Calculated properties

triclinic MoNa4N2S2 (P-1, no. 2) was studied in DFT (r2SCAN), where its energy of formation equals -0.9 eV per atom.
monoclinic AuAg3Sb4Te4 (Cm, no. 8) was studied in hybrid DFT (HSE06) (remark: doubtful: it relaxed to a cell whose proportions differ from the given one's by over 8%), where its energy of formation equals -0.1 eV per atom.
Within MS-B86bl, rhombohedral GaNi2La (R-3m, no. 166) (remark: doubtful: it includes the strain energy of another functional's geometry) is found to have an energy of formation of -0.5 eV per atom.
tetragonal Hg2ZnSnS4 (P-42m, no. 111) was studied in DFT (LDA), where its energy of formation equals -0.4 eV per atom.